DFT results

With LDA, we obtain for a (11-20) slab of indium gallium arsenide In$_2$GaAs$_3$ (P3m1) (thickness t = 8.4 Å) (remark: doubtful: it includes the strain energy of another functional's geometry) a surface energy of 0.6 J/m².

Calculations on the (010) surface of ZrNb3 (Cmmm) (12.0 Å film) with GGA-PBEsol yield a surface energy of 2.0 J/m².

With r²SCAN, we obtain for the (001) epsilon-FeSi-type NiSi surface (thickness t = 8.9 Å) a surface energy of 0.9 J/m².

Calculations on the (11-20) surface of Ga3Al2As5 (R3m) (8.0 Å film) with r²SCAN (remark: doubtful: it includes the strain energy of another functional's geometry) yield a surface energy of 0.8 J/m².